Simulation summary

Calculations on SrInAsO in P63mc with r²SCAN yield a total magnetic moment per atom of 0.0 μ_B/atom.
Calculations on Sr2OI2 in Ibam, #72 with r²SCAN+rVV10 yield a total magnetic moment per atom of 0.0 μ_B/atom.
With r²SCAN, we obtain for GaAg2 in P-6m2, #187 a total magnetic moment per atom of 0.0 μ_B/atom.
Calculations on Bi2AuCu in P-3m1, #164 with r²SCAN yield a total magnetic moment per atom of 0.0 μ_B/atom.
With GGA-PBEsol, we obtain for KC8 in P6/mmm a total magnetic moment per atom of 0.0 μ_B/atom.
With r²SCAN, we obtain for AlHo2Ge2 in P4/mbm, #127 (remark: 4f moments left out) a total magnetic moment per atom of 0.0 μ_B/atom.
Calculations on ThYH4 in P4/mmm, #123 with r²SCAN yield a total magnetic moment per atom of 0.0 μ_B/atom.
Calculations on sodium sulphate in C2, #5 with r²SCAN yield a total magnetic moment per atom of 0.0 μ_B/atom.
Calculations on PtPdLi2 in P-6m2, #187 with GGA-PBE yield a total magnetic moment per atom of 0.0 μ_B/atom.
With GGA-PBEsol, we obtain for Cd2La3Sr in P4/mmm, #123 a total magnetic moment per atom of 0.0 μ_B/atom.
With r²SCAN, we obtain for Ga2ZnCu2Te5 in C2, #5 a total magnetic moment per atom of 0.0 μ_B/atom.
With r²SCAN, we obtain for Ni2BaP4 in Immm, #71 a total magnetic moment per atom of 0.0 μ_B/atom.
With r²SCAN, we obtain for Li3Cu2Be in P4/mmm a total magnetic moment per atom of 0.0 μ_B/atom.
With GGA-PBEsol, we obtain for Li2As in Fm-3m a total magnetic moment per atom of 0.0 μ_B/atom.
Calculations on ScTeCl in Cmcm, #63 with vdW-DF3-opt2 yield a total magnetic moment per atom of 0.0 μ_B/atom.
With r²SCAN, we obtain for Ba2CuScO4 in P4/mmm a total magnetic moment per atom of 0.0 μ_B/atom.
Calculations on antiperovskite Li3HSe with r²SCAN+rVV10 yield a total magnetic moment per atom of 0.0 μ_B/atom.
With vdW-DF3-opt2, we obtain for 1T-TaS2 in P-3m1 a total magnetic moment per atom of 0.0 μ_B/atom.
With rev-vdW-DF2, we obtain for sulphuryl chloride in Fdd2, #43 a total magnetic moment per atom of 0.0 μ_B/atom.
Calculations on TlPb2S2Br in C2/m with r²SCAN+rVV10 yield a total magnetic moment per atom of 0.0 μ_B/atom.
Calculations on NaGeBrF2 in P2_1/m, #11 with r²SCAN+rVV10 yield a total magnetic moment per atom of 0.0 μ_B/atom.
With r²SCAN, we obtain for Bi2SrLi2 in I4/mmm, #139 a total magnetic moment per atom of 0.0 μ_B/atom.
With r²SCAN, we obtain for Al2NaSi2 in P-3m1, #164 a total magnetic moment per atom of 0.0 μ_B/atom.
Calculations on Rh2MgSi2 in I4/mmm, #139 with GGA-PBE yield a total magnetic moment per atom of 0.0 μ_B/atom.